[r2SCAN] Nb2Mn (space group P-3m1): density of states within about 0.2 eV of the Fermi level = 0.730 states/eV per atom
[PBEsol] NiAlF6 (space group No. 148): density of states within about 0.2 eV of the Fermi level = 0.627 states/eV per atom, spin polarisation near the Fermi level = 99.79 %, largest spin moment on one atom = 0.787 μB
[sX-LDA] Mg2Sc2Au (space group No. 139): density of states within about 0.2 eV of the Fermi level = 0.633 states/eV per atom
[r2SCAN] YAgAl (space group No. 187): density of states within about 0.2 eV of the Fermi level = 0.425 states/eV per atom, shear modulus (Hill average) = 45.20 GPa, Young's modulus (Hill average) = 113.8 GPa, energy relative to the Imm2 structure = 20.28 meV/atom, Poisson's ratio (Hill average) = 0.259, longitudinal speed of sound in a polycrystal = 4.924 km/s
[vdW-DF-C09] HfTiVSe6 (space group No. 156): density of states within about 0.2 eV of the Fermi level = 0.358 states/eV per atom, spin polarisation near the Fermi level = 51.18 %, largest spin moment on one atom = 1.250 μB
[r2SCAN] MgRuIn (space group No. 38): density of states within about 0.2 eV of the Fermi level = 0.371 states/eV per atom
[HSE06] Sr2NiAuAl4 (space group No. 38): density of states within about 0.2 eV of the Fermi level = 0.385 states/eV per atom
[SCAN] Ga2GeN (space group No. 194): density of states within about 0.2 eV of the Fermi level = 0.329 states/eV per atom
[r2SCAN+SOC] 1T-PdSe2, +3.6% shear strain between [0001] and [1-100]: density of states within about 0.2 eV of the Fermi level = 0.377 states/eV per atom, mean Fermi velocity = 4.980 10⁵ m/s, energy relative to the unstrained cell = 1.314 meV/atom, shear stress = 0.583 GPa
[LDA] S (space group No. 139): density of states within about 0.2 eV of the Fermi level = 0.297 states/eV per atom, mean Fermi velocity = 9.480 10⁵ m/s
[MN12-L] Nb8Os (space group No. 139): density of states within about 0.2 eV of the Fermi level = 0.978 states/eV per atom
[mBEEF] ScTa2Ga4 (space group No. 139), -1.5% biaxial strain in the (001) plane: density of states within about 0.2 eV of the Fermi level = 0.359 states/eV per atom
[TM] Fe3Sn (space group No. 194): density of states within about 0.2 eV of the Fermi level = 0.597 states/eV per atom, spin polarisation near the Fermi level = -0.79 %, largest spin moment on one atom = 2.299 μB [expt.: ordered moment 2.27 μB (D0_19, for Fe, 77 K)]
[PBEsol] Au2InGa2 (space group P63/mmc): density of states within about 0.2 eV of the Fermi level = 0.327 states/eV per atom
[LDA] FeCo (space group No. 62), on the lattice of TiCo: density of states within about 0.2 eV of the Fermi level = 0.931 states/eV per atom, spin polarisation near the Fermi level = -67.06 %, largest spin moment on one atom = 2.879 μB [expt.: unstrained Fe0.5Co0.5 (alloy): ordered moment 2.9 μB (for Fe, neutron diffraction)]
[HISS] PtAu4Cu3 (space group Pmmm): density of states within about 0.2 eV of the Fermi level = 0.193 states/eV per atom
[LDA] Nb4Al (space group Fmmm), -0.75% uniaxial strain along [001]: density of states within about 0.2 eV of the Fermi level = 0.982 states/eV per atom
[PBEsol] ordered Sn0.25Ge0.75 (space group No. 156): density of states within about 0.2 eV of the Fermi level = 0.195 states/eV per atom
[r2SCAN] ZnPo (space group Fm-3m): density of states within about 0.2 eV of the Fermi level = 0.523 states/eV per atom, mean Fermi velocity = 7.153 10⁵ m/s, shear modulus (Hill average) = 21.41 GPa, Young's modulus (Hill average) = 56.71 GPa, energy relative to the zinc blende structure = 271.0 meV/atom, Poisson's ratio (Hill average) = 0.324
[mBEEF] T′-phase La2CuO4, +5.4% shear strain between [001] and [110]: density of states within about 0.2 eV of the Fermi level = 0.108 states/eV per atom, energy relative to the unstrained cell = 5.226 meV/atom, shear stress = 2.240 GPa
[LDA (VWN)] Nb4Ga3 (space group No. 191): density of states within about 0.2 eV of the Fermi level = 0.849 states/eV per atom
[PBEsol] CsCuAs (space group No. 12), -0.5% biaxial strain in the (100) plane: density of states within about 0.2 eV of the Fermi level = 0.679 states/eV per atom
[optB88-vdW] Ba3Cd2P4 (space group No. 12): density of states within about 0.2 eV of the Fermi level = 0.318 states/eV per atom
[WC] Pd2Sn (space group P63/mmc): density of states within about 0.2 eV of the Fermi level = 0.430 states/eV per atom